First-principles data

rVV10 gives Al2Ca2Se5 [P-3m1] (+1.5% (0001) biaxial strain, out-of-plane dimension fixed) a lowest optical-branch frequency at the BZ center (negative for an imaginary mode) of 36.28 1/cm. LDA gives SnCd2Cs2Te4 [C2/m] (-1% uniaxial deformation along [100]) a volume of 34 Å^3/atom. r²SCAN gives Cu5ZnPt2 [I4/mmm] a volume of 13 Å^3/atom. r²SCAN gives ZnBaO2 [Cmcm] (pressurized to 5 GPa) (remark: doubtful: two programs disagree under PBEsol) a longest center-to-vertex distance in the Ba coordination polyhedron of 2.733 Å.